{"compound": "Sc5Ga3", "space_group": "P63/mcm", "system": "(0001) surface, ending in half a plane of Sc over Sc3Ga3", "method": "r2SCAN", "isotropic surface stress f (tensile positive) [N/m]": 0.1}
{"compound": "w-aluminium nitride", "system": "Al-site Si complexed with Al-site Ti", "method": "r2SCAN", "(2+/1+) CTL above the VBM [eV]": 2.58, "(1+/0) CTL above the VBM [eV]": 3.82, "(0/1-) CTL above the VBM [eV]": 4.83}
{"compound": "V5Ge3", "space_group": "I4/mcm", "system": "(100) surface, ending in V over Ge", "method": "r2SCAN", "electron work function [eV]": 3.54}
{"compound": "orthorhombic magnesium tin nitride", "system": "Mg-site Er, in equilibrium with the phases into which the crystal would decompose", "method": "r²SCAN with HSE06 band edges", "ΔEf(q = +1) with the Fermi energy at the VBM [eV]": -0.82, "ΔEf(q = 0) with the Fermi energy at the VBM [eV]": 1.42}